Calculated properties

Within PBEsol+DMFT, Co_Ir (next to 6 Gd and 3 In) in GdIrIn (P31m, trigonal) (1 in 9) is found to have a largest long-lived d-shell local moment in the paramagnetic state of 0.361 μB and a highest instantaneous on-site magnetic moment of the d electrons of 1.486 μB.
Within mBEEF, In_Ag in MgLaAg2 (P6_3/mmc, hexagonal) (1 in 16) (remark: doubtful: it includes the strain energy of another functional's geometry) is found to have a ΔE_sub of -0.28 eV.